SiCl4 at the mono-H-terminated Si(110) surface, one H per topmost Si (coverage 0.80 per nm², intact) was studied in HSE06-D3//r2SCAN+rVV10 (remark: not checked against measurements), where its ΔE_ads (negative means binding) equals -0.42 eV.
Within optB88-vdW//rev-vdW-DF2, SiF4 on the (110) surface of molybdenum (remark: the same calculation in rev-vdW-DF2 missed its lab check) is found to have a binding energy to the surface (negative if bound) of -0.29 eV and a ΔEf (vs. HF(g), SiH4(g), H2(g)) of -5.65 eV.